First-principles data

According to DFT-r2SCAN, ZrN in Fm-3m (under a constant hydrostatic pressure of 8 GPa, in tension along [111], other stresses relaxed, stress and strain counted from the hydrostatic state) (remark: past the first instability in r2SCAN) has a d$_{min}$(Zr–N) at peak stress (neighbor pairs of the unstrained lattice) of 2.56 Å and a max. Zr-N interatomic distance at max. stress (zero-strain neighbor list) of 2.56 Å.